{"compound": "Y₂PdAl", "space_group": "P4/mmm", "method": "r2SCAN meta-GGA", "product of resistivity and electron mean free path along the least favourable axis [×10⁻¹⁶ Ω m²]": 16.9}
{"compound": "Sr₂ZnHfS₅", "space_group": "Cmc2₁", "method": "r2SCAN meta-GGA", "V/N [Å^3/atom]": 22.8}
{"compound": "CoFeS3", "space_group": "Cmc21", "method": "HSE06 hybrid DFT", "calculated smallest direct gap [eV]": 0.07}
{"compound": "Bi₂FeO₆", "space_group": "P4₂/mnm", "method": "r2SCAN+U", "11 component of the elastic stiffness tensor in Voigt notation [GPa]": 188, "12 component of the elastic stiffness tensor in Voigt notation [GPa]": 131, "13 component of the elastic stiffness tensor in Voigt notation [GPa]": 121, "33 component of the elastic stiffness tensor in Voigt notation [GPa]": 314, "44 component of the elastic stiffness tensor in Voigt notation [GPa]": 69.6, "66 component of the elastic stiffness tensor in Voigt notation [GPa]": 104}
{"compound": "V2CoB2", "space_group": "P4/mbm", "method": "r2SCAN meta-GGA", "mean Bader atomic volume of vanadium [Å3]": 8.5, "mean Bader atomic volume of cobalt [Å3]": 11.2, "mean Bader atomic volume of boron [Å3]": 9.2}
{"compound": "K2ZrSnSe4", "space_group": "P2/m", "method": "HSE06 hybrid DFT", "calculated VBM–CBM gap [eV]": 0.31}
{"compound": "Mn5Co6As", "space_group": "Immm", "method": "r2SCAN meta-GGA", "Mn 3d PDOS per atom integrated over occupied states": 5.7, "occupied Mn 3d band center relative to the Fermi level [eV]": -2.19, "Co 3d PDOS per atom integrated over occupied states": 7.9, "occupied Co 3d band center relative to the Fermi level [eV]": -1.89, "As 4s PDOS per atom integrated over occupied states": 1.6, "occupied As 4s band center relative to the Fermi level [eV]": -12.58}
{"compound": "HfZn₂Al₅", "space_group": "C2/m", "method": "r2SCAN meta-GGA", "mean Bader atomic volume of hafnium [Å3]": 16.9, "mean Bader atomic volume of zinc [Å3]": 18.7, "mean Bader atomic volume of aluminum [Å3]": 15.6}
{"compound": "NpIn3", "space_group": "Pm-3m", "method": "r2SCAN meta-GGA", "calculated VBM–CBM gap [eV]": 0.00}
{"compound": "HfTi₂Ni₃PdAs₄", "space_group": "Pm", "method": "r2SCAN meta-GGA", "Hf 5d PDOS per atom integrated over occupied states": 3.2, "occupied Hf 5d band center relative to the Fermi level [eV]": -3.37, "Ti 3d PDOS per atom integrated over occupied states": 2.9, "occupied Ti 3d band center relative to the Fermi level [eV]": -2.33, "Ni 3d PDOS per atom integrated over occupied states": 8.9, "occupied Ni 3d band center relative to the Fermi level [eV]": -2.30}
{"compound": "Mg5PdPt4", "space_group": "P4/mmm", "method": "r2SCAN meta-GGA", "D(E_F) [per eV per atom]": 0.19}
{"compound": "Ba₂CaAg₃Sn₄", "space_group": "P4̄m2", "method": "r2SCAN meta-GGA", "ω_p [eV]": 3.25, "rms band velocity at the Fermi level [×10⁵ m/s]": 4.26, "bulk resistivity × electron mean free path [×10⁻¹⁶ Ω m²]": 22.0, "lowest Drude plasma frequency [eV]": 1.81, "ω_p,max [eV]": 3.77, "ρλ product along the best axis [×10⁻¹⁶ Ω m²]": 16.9}
{"compound": "Sc₃PuS₆", "space_group": "P2₁/m", "method": "r2SCAN shifted to the HSE06 gap", "refractive index for 589 nm light polarised parallel to the b-axis": 2.78, "RI at 589 nm (vibration direction 40° from a)": 2.95, "principal refractive index at 589 nm (axis inclined 21° to c)": 2.97}
{"compound": "YMg₄Rh", "space_group": "Pmma", "method": "r2SCAN meta-GGA", "spectral width of the indefinite-permittivity range [eV]": 0.00, "mean interband ε″ (800–2500 nm)": 45}
{"compound": "PaNpVO₆", "space_group": "P3̄1c", "system": "Mössbauer hyperfine parameters of 237Np", "method": "r2SCAN meta-GGA", "neptunium isomer shift referenced to NpAl₂ [mm/s]": -5}
{"compound": "ScNi₈Au₃", "space_group": "R3m", "method": "r2SCAN meta-GGA", "site-resolved magnetic moment (Sc) [μ_B]": -0.09}
{"compound": "Zr₄GeN₂", "space_group": "Cmcm", "method": "r2SCAN meta-GGA", "Zr 4d PDOS per atom integrated over occupied states": 2.8, "occupied Zr 4d band center relative to the Fermi level [eV]": -2.84, "Ge 4s PDOS per atom integrated over occupied states": 1.3, "occupied Ge 4s band center relative to the Fermi level [eV]": -9.44, "Ge 4p PDOS per atom integrated over occupied states": 3.1, "occupied Ge 4p band center relative to the Fermi level [eV]": -3.19}
{"compound": "YbTcSi2O7", "space_group": "C2", "method": "r2SCAN meta-GGA", "formation energy [eV per atom]": -2.74}
{"compound": "Rb₂NaInH₆", "space_group": "Fm3̄m", "method": "HSE06 hybrid DFT", "calculated VBM–CBM gap [eV]": 2.19}
{"compound": "Zr₂FeGe₂", "space_group": "P4/mbm", "method": "r2SCAN meta-GGA", "V/N [Å^3/atom]": 17.4}
{"compound": "HgNiF₆", "space_group": "R3̄", "method": "HSE06 hybrid DFT", "calculated VBM–CBM gap [eV]": 3.35}
{"compound": "MnPt", "space_group": "P4/mmm", "method": "r2SCAN meta-GGA", "Mn 3d PDOS per atom integrated over occupied states": 5.5, "occupied Mn 3d band center relative to the Fermi level [eV]": -3.79, "Pt 5d PDOS per atom integrated over occupied states": 9.1, "occupied Pt 5d band center relative to the Fermi level [eV]": -4.02}
{"compound": "VTe3", "space_group": "Cmcm", "method": "r2SCAN+rVV10", "D(E_F) [per eV per atom]": 0.38}
{"compound": "CrSn₂O₅", "space_group": "P1̄", "method": "r2SCAN+U", "d ln M/d ln V": 0.27, "bulk modulus (K) [GPa]": 152}